Simulation summary

According to PBEsol+D3(BJ), InS (space group P63mc) (remark: doubtful: it includes the strain energy of another functional's geometry) has an energy relative to the Pnnm structure of 276.8 meV/atom.

At the DFT (LDA) level, CoTe2 (space group Pa-3) (remark: doubtful: it includes the strain energy of another functional's geometry) shows an energy relative to the Pnnm structure of -2.41 meV/atom.